First-principles data

O at an interstitial site in amorphous Ga-Zn oxide (Ga:Zn = 5:1 at. ratio), at a site where it rests at charge 0 as a peroxide ion, with O bonded to Ga at 1.89 Å, and O bonded to Ga at 1.93 Å, Ga at 1.96 Å, Fermi level at the conduction band minimum, against ½O2
functional: HSE06 (relaxed in HSE06)
remark: a learned potential made the glass; not checked against measurements, and a related check on crystals missed; one site in one model
energy of formation for charge state -2: -2.02 eV

adsorbed N atom on Rh(111) in the presence of preadsorbed ethylcyclopentadienyl (1.9 nm⁻²), surface cell area 1.57 nm²
functional: optB88-vdW//rev-vdW-DF2
remark: the same calculation in rev-vdW-DF2 missed its lab check on clean surfaces
formation energy relative to NH3(g) and H2(g): 0.40 eV